DFT results

Li$_{4}$Co$_{3}$Sn$_{3}$Sb$_{2}$O$_{16}$ in Cm
functional: r2SCAN+U
energy above hull (E$_{hull}$): 31 meV/atom
calculated density: 5.63 g/cm³
energy of formation including the spin-orbit interaction: -1.819 eV per atom

Cs2AgAuH6 in I4/mmm
functional: r²SCAN
energy above hull (E$_{hull}$): 6 meV/atom
E$_{coh}$: 2.35 eV per atom
calculated density: 5.09 g/cm³
energy of formation including the spin-orbit interaction: -0.191 eV per atom